Calculated properties

Compound & Case & Method & Remark & min E$_{seg}$ vs. substitutional solute in bulk W (E$_{seg}$ < 0: segregation favored) [eV] \\
\hline
Ru segregant at the Σ3 (112)[1$\bar{1}$0] STGB in bcc W & areal solute density 1/0.74 nm⁻² & RPBE & the same calculation in r2SCAN missed its lab check & -0.58 \\